Simulation summary

Within r²SCAN, a neutral Li interstitial in rutile SnO2 (space group P42/mnm) (24-atom cell, Sn-rich) is found to have a formation energy of -0.46 eV.